DFT results

AlF adsorbed on Mo(111), slab cell with a surface area of 1.2 nm²
functional: RPBE//rev-vdW-DF2
remark: not checked against measurements; at best metastable in rev-vdW-DF2
average chemisorption or physisorption energy per adsorbate at 12.5 per nm², negative if bound: -2.47 eV

Si(100)-(2×1), with one H on each dimer atom, C atom (in C5H5Ru; bonded to H, 2 C and Ru; one of 5 alike) of the adsorbed product of the step Si-H* + RuCp2 → Si-Ru(C5H5)* + CpH, coverage 0.85 per nm²
functional: r2SCAN on r2SCAN+rVV10 geometries
remark: the product may have lower forms; less sure, as electrons probably drifted into a level that the hole pulls down
Q_Bader of C (final state, incl. core-hole charge): -1.20 e
Bader electrons gained by the adsorbate upon core-hole creation (overestimates the charge transfer): 0.54

wz-CoO(0001) with 5.7 bridging OH nm⁻², as a model of the native oxide on cobalt, reaction O-H* + HfCl4 → O-HfCl3* + HCl, 1.40 nm² surface unit cell, gas-phase pressure of 10 Pa
functional: transition-state theory on HSE06-D3(BJ)//r2SCAN+rVV10
remark: r2SCAN+rVV10 missed its lab check on sticking probabilities; includes a rearrangement of the surface; other bonds change too; the products lie above the transition state; the saddle covers only an earlier part of the step; the saddle covers only part of the step; with estimated vibrations
common logarithm of the net per-site reaction rate in s⁻¹ at 150 °C, competition from other reactions ignored: 0.8
common logarithm of the net per-site reaction rate in s⁻¹ at 250 °C, competition from other reactions ignored: 3.3
common logarithm of the net per-site reaction rate in s⁻¹ at 350 °C, competition from other reactions ignored: 4.0
common logarithm of the net per-site reaction rate in s⁻¹ at 450 °C, competition from other reactions ignored: 4.0

amorphous Ta2O5 with 4.7 OH per nm², reaction O-H* + Hf(NMe2)4 → O-Hf(NMe2)3* + HNMe2 (Hf(NMe2)4 = tetrakis(dimethylamido)hafnium) at a full inhibitor layer of acetylacetone (enol) (bound by Hacac + OH* → C5H7O2* + H2O; 3.1 per nm²), less one molecule per cell,, 1.27 nm² cell, gas at 10 Pa
functional: transition-state theory on rev-vdW-DF2//r2SCAN+rVV10
remark: not checked against measurements; one patch of a glass that a learned potential made; other bonds change too; the slab has a lower form; with estimated vibrations
base-10 logarithm of the reverse rate coefficient in s⁻¹ at 250 °C: 8.4
lg of the reactive collision probability at the surface at 250 °C: 0.0

a-InGaZnO (In:Ga:Zn = 3:2:1), O atom (bonded to 3 In and 1 Zn; 3.03 Å from the defect) at an O vacancy holding one H (charge -1; as H on metal; the missing O was bonded to 2 In and 2 Ga; nearest metals In at 2.0 Å, In at 2.3 Å, Ga at 2.3 Å, Ga at 2.3 Å and In at 2.9 Å)
functional: r2SCAN
remark: not checked against measurements; a learned potential made the glass; it may ionize in a larger cell; metals trap two of the electrons, and in HSE06 such forms are almost never as stable as charge +1; without the cell's charged background, about 0.2 eV higher per unit of positive charge; with the core hole its sign may differ
initial-state ΔBE(O 1s) vs. the O mean in the defect-free film: 0.23 eV
defect-induced initial-state shift in the O 1s binding energy of the same atom: 0.09 eV

α-Al2O3 in R-3c, Br on O's site, net spin 1 μB at charge +4 and 2 μB at charge +3, in a metastable form at charge +3
functional: HSE06
remark: it has rearranged away from the named sites; one charge is never the lowest (negative U); the spin is unsure; an unsure charge correction; such barriers missed their lab check, and real ones can be far lower
Marcus electron-capture barrier, q = +4: 2.30 eV
classical hole trapping barrier from configuration-coordinate potential energy curves, defect charge +3 before capture: 0.08 eV
hole capture barrier from Marcus theory (initial charge state +3): 0.07 eV

Hf0.5Zr0.5O2 in the monoclinic P21/c phase, on a (101) polar-phase template at -2% epitaxial strain, in its own energetically favored orientation, one Hf16Zr16O64 quasirandom configuration
functional: LDA
remark: not checked against measurements; the monoclinic phase is strongly distorted
pseudocubic short-axis length: 4.897 Å
intermediate edge length of the pseudocubic cell: 5.154 Å
longest edge of the pseudocubic cell: 5.414 Å

the reaction Si2* → 2 Si* on Ru(0001)
functional: r2SCAN+rVV10//rev-vdW-DF2
remark: the same calculation in rev-vdW-DF2 missed its lab check; an adsorbate's atoms are at most weakly bonded to each other
barrier height from the adsorbed reactant to the transition state: 0.25 eV

K–Se pair (neutral atoms, isolated), lowest-lying state found, classical elastic scattering, repulsive part of the interaction, vs. relative kinetic energy
functional: scalar-relativistic LDA
remark: not checked against measurements
diffusion cross section at 100 eV: 3.95 Å²
diffusion cross section at 300 eV: 2.33 Å²
diffusion cross section at 1000 eV: 1.13 Å²
diffusion cross section at 3000 eV: 0.553 Å²

beta-Si3N4 in P63/m, interstitial H, net spin 0 μB at charge +1 and 1 μB at charge 0, in a metastable form at charge +1
functional: HISS
remark: a lower electronic state was found; one charge is never the lowest (negative U); one vibration describes it poorly; such values missed their lab check
S (q = +1, from the q = 0 geometry): 14
effective phonon energy at charge +1, +1/0 configuration coordinate: 356 meV
effective phonon energy at charge 0, +1/0 configuration coordinate: 70 meV

amorphous InGaZnO4 containing an O_i defect, at a site where it rests at charge 0 as a peroxide ion, with O bonded to In at 2.24 Å, In at 2.25 Å, In at 2.30 Å, and O bonded to Ga at 2.09 Å, Ga at 2.32 Å
functional: HSE06 (relaxed in HSE06)
remark: a learned potential made the glass; not checked against measurements, and a related check on crystals missed; the RPA puts such levels lower in energy; one site in one model
transition level ε(0/−2) measured down from the CBM: 1.08 eV

freestanding (001)-oriented tetragonal ZrO2 (P42/nmc) thin film with a thickness of 6 cation layers, indexed using lattice parameters 3.6, 3.6 and 5.2 Å, applied biaxial strain of +1.5%, nothing adsorbed
functional: HSE06 on r2SCAN+rVV10 geometries
remark: this method missed its lab check; it may have no barrier to the lower form; only metastable; the k-mesh can miss a band edge
IE from the bulk valence band edge (two-face mean): 8.59 eV

gaseous Ru(allyl)2, name: bis(allyl)ruthenium
functional: r2SCAN-D4//ωB97X-D3(BJ)
remark: not checked against measurements
vertical detachment energy (VDE) of the anion: 1.21 eV

interstitial F at the metastable form of the coincidence interface of Al-terminated θ-CuAl2(001) with Ta-terminated WC-type TaN(0001), one solute atom per 1.08 nm², matched at 3:15 surface cells, rotated by 15°, TaN strained by 0.1% and -3.7%
functional: RPBE
remark: the same calculation in r2SCAN missed its lab check; an idealized interface, with no sites tried inside the TaN; the clean interface may be only metastable; the conductor would break within itself first; the fracture surfaces are metastable
solute-induced change in the work of separation per solute atom in the Rice-Wang model, solute on the CuAl2 side after fracture (negative = embrittling): -0.99 eV

gaseous SeF3⁻, singlet, anion of: selenium trifluoride
functional: ωB97X-D3(BJ)
zero-point energy E_ZP: 0.141 eV

SiCl3OC(CH3)(CHC(CH3)(O)) adsorbed on Ru/Si-terminated CsCl-type RuSi(110)
functional: rev-vdW-DF2
remark: a lower, chelated state may have been missed
closest O(ads)–Si(surf) contact: 1.75 Å
closest C(ads)–Ru(surf) contact: 2.20 Å
max. C-C bond length (adsorbate): 1.53 Å
length of the longest C-O bond within the adsorbed species: 1.47 Å
oxygen–silicon bond length in the adsorbate: 1.62 Å
length of the longest Si-Cl bond within the adsorbed species: 2.05 Å